Computed values

rhombohedral RbLaO2(10-14) grown on tetragonal CuAlS2(110) by r2SCAN+rVV10 => ideal work of separation 0.969 J/m², shortest interatomic distance across the interface 1.72 Å, potential step due to the interface dipole -2.86 eV
trigonal MgI2(0001) grown on orthorhombic SrV2O6(100) by r2SCAN+rVV10 => ideal work of separation 0.103 J/m², shortest interatomic distance across the interface 3.11 Å, potential step due to the interface dipole -0.0708 eV